[DFT (r2SCAN)] LiBa4Ir3N6 (Im-3m), (2 1 1) surface: VBM depth below vacuum = 4.61 eV
[DFT (r2SCAN)] MnFeSi4 (Cmce): modulus of elasticity in shear = 134 GPa, Young's modulus = 320 GPa